First-principles data

TaRhNiAu [I-4m2] was studied in MACE-MPA-0 (machine-learned potential) (remark: without LO-TO splitting), where its highest optical phonon frequency at Γ equals 195 cm-1. cubic AuCaSrSb [F-43m] was studied in hybrid DFT (HSE06) (remark: without LO-TO splitting), where its highest optical phonon frequency at Γ equals 149 cm-1. cubic Ru<sub>2</sub>Ti [Fd-3m] was studied in DFT (r2SCAN) (remark: doubtful; without LO-TO splitting), where its highest optical phonon frequency at Γ equals 319 cm-1. Within DFT (PBEsol), hexagonal Al<sub>2</sub>Y [P6/mmm] (+2% biaxial strain in the (0001) plane) (remark: without LO-TO splitting) is found to have a highest optical phonon frequency at Γ of 335 cm-1.